Relaxed structures from a DFT study of cyclo[C(CHCH3)CHCHCHCH] adsorbed on Ru/Si-terminated CsCl-type RuSi(110) precovered with 12.3 Si per nm²

They can include metastable forms and reference structures, such as a clean host or a free molecule. Learned potentials proposed many of the starting structures, and made any amorphous part.

A slab (C7H8Ru32Si44), relaxed in rev-vdW-DF2 with the first 32 atoms held:
91
Lattice="10.1525 0 0 -3.3842 9.5719 0 0 0 27.5" pbc="T T F"
Ru 0.846 1.196 6
Si 3.384 1.196 6
Ru 5.922 1.196 6
Si 8.46 1.196 6
Si 0 3.59 6
Ru 2.538 3.59 6
Si 5.076 3.59 6
Ru 7.614 3.59 6
Ru -0.846 5.982 6
Si 1.692 5.982 6
Ru 4.23 5.982 6
Si 6.768 5.982 6
Si -1.692 8.375 6
Ru 0.846 8.375 6
Si 3.384 8.375 6
Ru 5.922 8.375 6
Si 0 0 8.072
Ru 2.538 0 8.072
Si 5.076 0 8.072
Ru 7.614 0 8.072
Ru -0.846 2.393 8.072
Si 1.692 2.393 8.072
Ru 4.23 2.393 8.072
Si 6.768 2.393 8.072
Si -1.692 4.786 8.072
Ru 0.846 4.786 8.072
Si 3.384 4.786 8.072
Ru 5.922 4.786 8.072
Ru -2.538 7.179 8.072
Si 0 7.179 8.072
Ru 2.538 7.179 8.072
Si 5.076 7.179 8.072
Ru 5.916 1.231 10.141
Si 8.458 1.182 10.146
Ru 7.639 3.572 10.118
Ru -0.857 5.995 10.142
Ru 4.207 5.963 10.101
Si 6.8 6.001 10.138
Ru 0.821 8.41 10.113
Si 3.347 8.354 10.087
Ru 5.943 8.365 10.097
Ru 0.866 1.187 10.165
Si 3.414 1.224 10.199
Si -0.027 3.559 10.207
Ru 2.556 3.577 10.214
Si 5.072 3.591 10.223
Si 1.664 5.941 10.168
Si -1.683 8.387 10.2
Ru 6.02 4.91 12.131
Ru 2.472 7.179 12.114
Si 5.012 7.165 12.055
Ru 4.202 9.459 12.119
Si 5.106 0.013 12.179
Ru 9.229 2.22 12.244
Si 1.728 2.397 12.217
Si 6.81 2.506 12.248
Si 8.428 4.706 12.243
Ru 0.709 4.752 12.25
Si -0.02 7.184 12.163
Si -3.364 9.535 12.201
Ru 2.631 0.049 12.285
Si 3.379 4.915 12.334
Ru -2.529 7.254 12.262
Ru 4.405 2.472 12.391
Si 7.786 1.06 14.242
Si 5.875 6.279 14.157
Si 4.133 8.055 14.191
Si 3.49 3.787 14.355
Si -0.057 1.562 14.536
Si 1.141 3.665 14.531
Si 0.199 5.838 14.488
Si 1.795 7.607 14.466
Si -1.759 9.324 14.518
Si 3.987 0.12 14.565
Si 5.562 1.914 14.576
Si -1.956 6.952 14.874
C 4.562 4.198 15.909
C 5.408 5.487 15.899
C 5.588 3.06 16.145
C 6.742 5.111 16.45
H 4.91 6.313 16.429
C 6.864 3.761 16.506
H 3.84 4.26 16.743
C 7.742 6.191 16.671
H 7.775 3.227 16.789
H 5.26 2.371 16.947
H -1.464 5.768 17.046
H 6.398 7.854 17.178
C 7.256 7.309 17.603
H -2.098 8.044 17.778
H 6.947 6.897 18.578

A slab (C7H8Ru32Si44), relaxed in rev-vdW-DF2 with the first 32 atoms held:
91
Lattice="10.1525 0 0 -3.3842 9.5719 0 0 0 27.5" pbc="T T F"
Ru 0.846 1.196 6
Si 3.384 1.196 6
Ru 5.922 1.196 6
Si 8.46 1.196 6
Si 0 3.59 6
Ru 2.538 3.59 6
Si 5.076 3.59 6
Ru 7.614 3.59 6
Ru -0.846 5.982 6
Si 1.692 5.982 6
Ru 4.23 5.982 6
Si 6.768 5.982 6
Si -1.692 8.375 6
Ru 0.846 8.375 6
Si 3.384 8.375 6
Ru 5.922 8.375 6
Si 0 0 8.072
Ru 2.538 0 8.072
Si 5.076 0 8.072
Ru 7.614 0 8.072
Ru -0.846 2.393 8.072
Si 1.692 2.393 8.072
Ru 4.23 2.393 8.072
Si 6.768 2.393 8.072
Si -1.692 4.786 8.072
Ru 0.846 4.786 8.072
Si 3.384 4.786 8.072
Ru 5.922 4.786 8.072
Ru -2.538 7.179 8.072
Si 0 7.179 8.072
Ru 2.538 7.179 8.072
Si 5.076 7.179 8.072
Ru 7.63 3.577 10.129
Ru -0.84 5.98 10.135
Ru 4.221 5.969 10.114
Ru 0.844 8.396 10.125
Ru 5.917 8.374 10.117
Ru 0.834 1.193 10.158
Si 3.413 1.235 10.173
Ru 5.951 1.19 10.18
Si 8.444 1.162 10.163
Si -0.04 3.569 10.195
Ru 2.497 3.59 10.156
Si 5.092 3.621 10.167
Si 1.666 5.947 10.152
Si 6.803 6.004 10.152
Si 3.366 8.343 10.15
Si -1.661 8.419 10.171
Si 5.147 7.125 12.146
Ru 2.618 0.09 12.236
Si 1.673 2.396 12.188
Ru 4.301 2.52 12.211
Si 6.748 2.537 12.241
Si 3.351 4.805 12.19
Si 8.41 4.78 12.25
Ru 5.989 4.884 12.168
Ru 2.463 7.1 12.163
Si 0.003 7.173 12.158
Ru -2.482 7.261 12.189
Si 6.775 9.539 12.212
Si 1.722 9.558 12.209
Ru 9.177 2.207 12.26
Ru 0.699 4.702 12.291
Ru 4.212 9.351 12.296
Si 7.693 1.243 14.229
Si 3.939 7.731 14.251
Si 5.093 5.544 14.402
Si 3.926 0.078 14.512
Si -0.089 1.602 14.528
Si 5.304 1.993 14.485
Si 1.207 3.646 14.548
Si 3.648 3.671 14.456
Si 1.635 7.546 14.484
Si -1.787 9.365 14.461
Si 0.102 5.751 14.572
Si -2.01 7.01 14.571
H 7.744 3.972 15.651
H 6.322 7.653 16.035
C 6.137 5.515 16.104
C 7.001 6.778 16.103
C 6.851 4.226 16.225
C 5.053 5.409 17.12
C 6.238 3.452 17.172
H 4.327 6.2 17.311
C -2.317 6.91 17.387
H -1.789 7.876 17.419
H 6.537 2.446 17.468
H -1.566 6.108 17.458
C 5.111 4.181 17.716
H 7.186 6.842 18.274
H 4.42 3.797 18.465

A slab (C7H8Ru32Si44), relaxed in rev-vdW-DF2 with the first 32 atoms held:
91
Lattice="10.1525 0 0 -3.3842 9.5719 0 0 0 27.5" pbc="T T F"
Ru 0.846 1.196 6
Si 3.384 1.196 6
Ru 5.922 1.196 6
Si 8.46 1.196 6
Si 0 3.59 6
Ru 2.538 3.59 6
Si 5.076 3.59 6
Ru 7.614 3.59 6
Ru -0.846 5.982 6
Si 1.692 5.982 6
Ru 4.23 5.982 6
Si 6.768 5.982 6
Si -1.692 8.375 6
Ru 0.846 8.375 6
Si 3.384 8.375 6
Ru 5.922 8.375 6
Si 0 0 8.072
Ru 2.538 0 8.072
Si 5.076 0 8.072
Ru 7.614 0 8.072
Ru -0.846 2.393 8.072
Si 1.692 2.393 8.072
Ru 4.23 2.393 8.072
Si 6.768 2.393 8.072
Si -1.692 4.786 8.072
Ru 0.846 4.786 8.072
Si 3.384 4.786 8.072
Ru 5.922 4.786 8.072
Ru -2.538 7.179 8.072
Si 0 7.179 8.072
Ru 2.538 7.179 8.072
Si 5.076 7.179 8.072
Ru 5.95 1.192 10.113
Si 5.082 3.604 10.14
Ru 4.231 5.975 10.119
Ru 0.813 8.398 10.132
Si 3.363 8.374 10.104
Ru 5.949 8.353 10.133
Ru 0.829 1.195 10.167
Si 3.387 1.214 10.171
Si 8.467 1.194 10.158
Si -0.026 3.575 10.212
Ru 2.512 3.587 10.162
Ru 7.625 3.583 10.157
Ru -0.844 5.973 10.153
Si 1.663 5.972 10.154
Si 6.79 5.971 10.157
Si -1.678 8.386 10.198
Si 5.071 0.02 12.149
Ru 4.342 2.442 12.146
Ru 2.5 7.201 12.148
Si 5.048 7.175 12.098
Si 1.691 2.391 12.242
Si 6.787 2.438 12.23
Ru 0.81 4.786 12.248
Si 3.331 4.841 12.162
Ru 5.947 4.829 12.236
Ru -2.487 7.176 12.232
Si -0.019 7.165 12.223
Ru 4.239 9.52 12.176
Si -3.377 9.562 12.205
Ru 2.554 0.064 12.278
Ru 9.262 2.355 12.319
Si 8.436 4.762 12.294
Si 4.013 8.055 14.192
Si 7.747 1.133 14.304
Si 2.048 3.645 14.33
Si 4.473 4.089 14.318
Si 5.667 6.266 14.311
Si 5.376 1.922 14.416
Si 3.832 0.077 14.504
Si 1.712 7.597 14.467
Si 1.458 0.039 14.564
Si 0.692 5.505 14.599
Si -0.061 1.95 14.659
Si -2.398 7.281 14.663
C -0.511 5.311 16.128
C -1.69 6.304 16.237
C -1.101 3.973 16.407
C -0.366 2.723 16.521
C 7.676 4.123 16.66
C 7.325 5.461 16.668
H 9.123 1.947 16.935
H 7.006 3.297 16.905
H 0.248 5.553 16.901
H -1.464 7.141 16.92
H 1.61 3.565 16.995
H 6.369 5.856 17.009
H 1.475 1.818 17.269
C 0.929 2.771 17.334
H 0.692 2.959 18.395

A slab (C7H8Ru32Si44), relaxed in rev-vdW-DF2 with the first 32 atoms held:
91
Lattice="10.1525 0 0 -3.3842 9.5719 0 0 0 27.5" pbc="T T F"
Ru 0.846 1.196 6
Si 3.384 1.196 6
Ru 5.922 1.196 6
Si 8.46 1.196 6
Si 0 3.59 6
Ru 2.538 3.59 6
Si 5.076 3.59 6
Ru 7.614 3.59 6
Ru -0.846 5.982 6
Si 1.692 5.982 6
Ru 4.23 5.982 6
Si 6.768 5.982 6
Si -1.692 8.375 6
Ru 0.846 8.375 6
Si 3.384 8.375 6
Ru 5.922 8.375 6
Si 0 0 8.072
Ru 2.538 0 8.072
Si 5.076 0 8.072
Ru 7.614 0 8.072
Ru -0.846 2.393 8.072
Si 1.692 2.393 8.072
Ru 4.23 2.393 8.072
Si 6.768 2.393 8.072
Si -1.692 4.786 8.072
Ru 0.846 4.786 8.072
Si 3.384 4.786 8.072
Ru 5.922 4.786 8.072
Ru -2.538 7.179 8.072
Si 0 7.179 8.072
Ru 2.538 7.179 8.072
Si 5.076 7.179 8.072
Ru 7.662 3.544 10.14
Ru 2.498 3.579 10.136
Si 5.098 3.634 10.136
Si 1.668 5.946 10.142
Ru -0.851 5.973 10.142
Ru 4.216 5.973 10.106
Si 6.815 6.032 10.13
Ru 0.851 8.373 10.116
Ru 5.907 8.378 10.138
Ru 0.793 1.205 10.191
Si 3.417 1.242 10.154
Ru 5.946 1.18 10.167
Si 8.44 1.173 10.212
Si -0.02 3.579 10.177
Si 3.358 8.347 10.157
Si -1.656 8.427 10.169
Ru 6.053 4.922 12.102
Si 5.087 7.135 12.148
Si 5.087 0.002 12.215
Ru 2.656 0.101 12.187
Si 1.702 2.395 12.203
Ru 4.299 2.563 12.171
Si 6.714 2.566 12.182
Si 3.352 4.813 12.183
Ru 2.468 7.065 12.18
Si 0.005 7.163 12.158
Ru -2.472 7.308 12.218
Si 6.724 9.556 12.206
Ru 0.733 4.681 12.25
Si 8.454 4.777 12.282
Ru 4.158 9.374 12.313
Ru 9.131 2.191 12.453
Si 7.49 1.323 14.219
Si 3.936 7.785 14.249
Si -1.941 9.044 14.316
Si 5.134 1.874 14.394
Si 5.554 5.863 14.35
Si 1.495 3.655 14.507
Si 3.98 3.922 14.467
Si 1.584 7.434 14.471
Si 0.396 9.501 14.49
Si 0.246 1.574 14.565
Si 0.07 5.557 14.554
Si -2.249 6.635 14.585
C 8.021 1.467 16.088
C 9.541 1.423 16.31
H 7.472 0.643 16.587
C 7.636 2.806 16.638
H 6.621 3.203 16.579
H 9.896 0.472 16.735
C -0.264 2.628 17.151
C 8.684 3.44 17.211
H 1.753 2.158 17.51
C 0.964 2.906 17.652
H -1.529 4.419 17.686
H 2.182 4.664 17.879
C 1.354 4.144 18.392
H 0.524 4.858 18.486
H 1.716 3.91 19.407

A slab (C7H8Ru32Si44), relaxed in rev-vdW-DF2 with the first 32 atoms held:
91
Lattice="10.1525 0 0 -3.3842 9.5719 0 0 0 27.5" pbc="T T F"
Ru 0.846 1.196 6
Si 3.384 1.196 6
Ru 5.922 1.196 6
Si 8.46 1.196 6
Si 0 3.59 6
Ru 2.538 3.59 6
Si 5.076 3.59 6
Ru 7.614 3.59 6
Ru -0.846 5.982 6
Si 1.692 5.982 6
Ru 4.23 5.982 6
Si 6.768 5.982 6
Si -1.692 8.375 6
Ru 0.846 8.375 6
Si 3.384 8.375 6
Ru 5.922 8.375 6
Si 0 0 8.072
Ru 2.538 0 8.072
Si 5.076 0 8.072
Ru 7.614 0 8.072
Ru -0.846 2.393 8.072
Si 1.692 2.393 8.072
Ru 4.23 2.393 8.072
Si 6.768 2.393 8.072
Si -1.692 4.786 8.072
Ru 0.846 4.786 8.072
Si 3.384 4.786 8.072
Ru 5.922 4.786 8.072
Ru -2.538 7.179 8.072
Si 0 7.179 8.072
Ru 2.538 7.179 8.072
Si 5.076 7.179 8.072
Ru 0.8 1.229 10.136
Si 3.354 1.197 10.11
Ru 5.929 1.197 10.118
Ru 2.543 3.594 10.112
Si 5.064 3.588 10.137
Ru 4.257 5.968 10.098
Ru 0.823 8.361 10.135
Si 3.389 8.377 10.094
Si 8.48 1.202 10.167
Si 0.012 3.612 10.199
Ru 7.671 3.581 10.176
Si 6.747 5.941 10.213
Ru -0.852 5.994 10.215
Si 1.691 5.998 10.165
Si -1.735 8.36 10.155
Ru 5.919 8.367 10.174
Si 1.67 9.552 12.047
Ru 2.46 0.014 12.135
Si 6.778 2.392 12.091
Ru 2.712 7.195 12.13
Si 10.141 0.001 12.227
Ru 4.166 2.337 12.178
Si 1.714 2.427 12.182
Ru 5.853 4.63 12.215
Si 3.434 4.802 12.163
Ru 7.615 0.069 12.264
Si -1.646 4.777 12.291
Ru 1.006 4.815 12.261
Ru 7.516 7.096 12.305
Si 5.068 7.2 12.275
Si -0.247 7.273 12.277
Ru -0.751 2.411 12.378
Si 1.157 6.603 13.922
Si 4.145 0.725 14.208
Si 7.905 1.777 14.216
Si 2.616 8.656 14.151
Si 5.609 2.701 14.261
Si 2.062 4.021 14.407
Si 1.892 0.041 14.534
Si 4.571 4.767 14.486
Si 5.948 6.827 14.548
Si 0.536 1.992 14.576
Si -1.886 7.271 14.649
Si 4.877 9.03 14.629
C 0.717 6.28 15.751
C 1.197 4.834 16.021
C -0.836 6.286 15.956
C -0.063 4.058 16.247
C -1.163 4.841 16.157
H 7.964 4.479 16.274
C -0.007 2.582 16.374
H 1.214 7.02 16.394
H 9.15 2.174 16.608
H 1.921 4.754 16.851
H -1.096 6.871 16.865
H 2.052 2.33 17.107
C 1.019 2.066 17.389
H 0.97 0.97 17.468
H 0.822 2.491 18.386
